Simulation summary

| Compound | System | Method | Result |
|---|---|---|---|
| 2×1-reconstructed Ge(001), otherwise H-terminated | reaction SiCl3* + H* → SiCl2* + HCl(g) (elimination from an adsorbed fragment; the group's Cl leaves with the other site's H, and its Si atom bonds to that site) at the two atoms of one dimer (Ge-SiCl3 and Ge-H), surface supercell of 2.56 nm² | r2SCAN+rVV10 | E_ZPE(TS) − E_ZPE(initial state) -0.06 eV; zero-point energy correction to the reaction energy to the separated products -0.06 eV |
| otherwise clean GaAs(001) surface in its c(4×4)α reconstruction | reaction AsH2C(CH3)3(g) + Cl* → AsHC(CH3)3* + HCl(g) (exchange with a surface group; the molecule's H atom bonds to the surface group's Cl atom, and the rest of the molecule stays on the surface) at a surface Ga atom, adjacent As capped with H, central dimer of the block, 1.28 nm² supercell | r2SCAN+rVV10 | zero-point vibrational energy (ZPVE) correction to the barrier height, measured from the adsorbed state -0.10 eV; ZPE(TS) − ZPE(separated reactants) -0.08 eV; zero-point correction to E_ads before reaction 0.02 eV; zero-point energy correction to the reaction energy from the separated reactants to the separated products -0.06 eV |
| 2×1-reconstructed Si(001) with all other surface sites terminated by Cl | reaction F* + H* → HF(g) (recombinative desorption) at the two atoms of one dimer (Si-F and Ge-H), simulation cell of area 2.36 nm² | r2SCAN+rVV10 | zero-point correction to the reaction barrier -0.06 eV; zero-point correction to the reaction energy to the separated products -0.04 eV |